Computed values

Q: What does MACE-MPA-0 (machine-learned potential) give for Co4PtAl5 (P4/mmm)?
A: The incompressibility is 192 GPa.

Q: What does OFR2 give for LaCuZnGa2 (I-4m2)?
A: The DOS within ~0.2 eV of EF is 0.391 states/eV per atom.

Task: estimate the DFT-PBEsol result for ordered In0.4Ga0.6As0.8Sb0.2 (#119).
Answer: formation energy from the elements -0.19 eV per atom

Q: What does GW (G₀W₀@PBE) give for ScAuO2 (#194) (+1% biaxial strain parallel to (0001))?
A: The calculated energy band gap is 2.98 eV.

Task: estimate the r2SCAN+rVV10 result for MgCu2SnTe4 (#121).
Answer: hole effective mass (harmonic mean over directions) 0.168 m₀

Q: What does DFT-PBEsol give for LaRh2AsP (#107)?
A: The DOS within ~0.2 eV of EF is 0.731 states/eV per atom, the VRH shear modulus G is 44.00 GPa, the Young's modulus (Voigt–Reuss–Hill average) is 116.8 GPa, the elastic stiffness c11 is 230.8 GPa, the elastic stiffness c12 is 89.57 GPa and the elastic stiffness c13 is 94.28 GPa.

Task: estimate the DFT-HSE06 result for ordered NaAlSe1.5S0.5 (#1).
Answer: formation energy from the elements -1.21 eV per atom

Task: estimate the DFT-PBEsol result for TaV2Ru (#216).
Answer: Debye temperature from elastic wave velocities 396.6 K